Computed values

pristine GaN(10-10) after adsorption of 4.1 HCl/nm², 0.99 nm² slab cell by r2SCAN+rVV10 (remark: from a provisional projection) → mean Cl-Ga ICOHP (added Cl bonded to 1 Ga) -6.89 eV, mean Cl-Ga bond order ICOBI (added Cl bonded to 1 Ga) 0.86
GaAs(110) slab, initially bare, with Cl surface coverage of 4.4 atoms per square nanometre, 1.35 nm² slab cell by r2SCAN+rVV10 (remark: a rebuilt layer, which a real surface needn't reach; from a provisional projection) → mean Cl-Ga ICOHP (added Cl bonded to 1 Ga) -6.40 eV, mean Cl-Ga bond order ICOBI (added Cl bonded to 1 Ga) 0.87